Calculated properties

Calculations on Bi5SbO8S in P1 with DFT (r2SCAN) (remark: doubtful: the cell and its end members may not have kept one structure) yield an energy of mixing from Bi6O8S and Sb6O8S in the R-3 structure of -7.533 meV/atom.